Within DFT-r2SCAN, a Si DB with three C nearest neighbours near the interface of SiO$_2$/4H-SiC, polar faces (0.8 Å into the 4H-SiC from interface 1, the Si face, (0001), of 4H-SiC against SiO2, total charge 0, reaction: Si-H → H in one of that atom's back bonds) (remark: one path at one site in one model; the same calculation in HSE06 missed its lab check) is found to have an activation energy of the forward reaction of 3.30 eV, an E$_a$,rev of 0.17 eV and an energy of reaction (final minus initial state) of 3.13 eV.